Computed values

We ran harmonic transition-state theory on rev-vdW-DF2 on the reaction Ru(cymene)(chd)* → Ru(cyclo[C(C(CH3)2)CHCHC(CH3)CHCH])(chd)* + H* on Ru(0001) precovered with 5.0 H per nm² (1.59 nm² cell, chd: 1,3-cyclohexadiene, cymene: p-cymene) (remark: this method missed its lab check on clean surfaces' barriers; the search may have missed a lower arrangement of the layer; any barrier to entering the layer is left out; may be too fast, as any rise to the separated fragments isn't counted) and found that its log10 of the reactive sticking coefficient at 300 °C, neglecting site blocking by the layer is 0.0.